Calculated properties

polar orthorhombic (Pca21) ZrO2 with Ge on 6.25% of the cation sites, (111) film at +1% biaxial strain, one quasi-random Zr30Ge2O64 cell by r²SCAN+rVV10 -> mean Born effective charge of Ge 4.46 e, mean Born effective charge of Zr 5.36 e, mean Born effective charge of O -2.65 e
polar orthorhombic (Pca21) Hf0.5Zr0.5O2 with Ge on 6.25% of the cation sites, (001) film at -2% biaxial strain, one quasi-random Hf15Zr15Ge2O64 cell by r²SCAN+rVV10 -> mean Born effective charge of Ge 4.44 e, mean Born effective charge of Hf 5.24 e, mean Born effective charge of Zr 5.32 e, mean Born effective charge of O -2.61 e
Ge-doped t-ZrO$_2$ (P42/nmc, 12.5% cation substitution, dopants clustered on adjacent sites), Zr$_{28}$Ge$_4$O$_{64}$ supercell, cell shape and volume relaxed to zero stress by r²SCAN+rVV10 -> mean Born effective charge of Ge 4.21 e, mean Born effective charge of Zr 5.40 e, mean Born effective charge of O -2.62 e
monoclinic P21/c phase of Hf$_{0.5}$Zr$_{0.5}$O$_2$ with 6.25 cat.% Ge and an uncompensated O-vacancy site fraction of 1.56%, relaxed lattice parameters and positions (zero stress), one Hf$_{15}$Zr$_{15}$Ge$_2$O$_{63}$ SQS, no configurational averaging by r²SCAN+rVV10 -> mean Born effective charge of Ge 3.62 e, mean Born effective charge of Hf 5.16 e, mean Born effective charge of Zr 5.26 e, mean Born effective charge of O -2.60 e
polar orthorhombic Hf$_{0.5}$Zr$_{0.5}$O$_2$ with Ge substituting for 9.38% of the cations, relaxed lattice parameters and positions (zero stress), one Zr$_{15}$Hf$_{14}$Ge$_3$O$_{64}$ SQS, no configurational averaging by r²SCAN+rVV10 -> mean Born effective charge of Ge 4.42 e, mean Born effective charge of Hf 5.24 e, mean Born effective charge of Zr 5.30 e, mean Born effective charge of O -2.60 e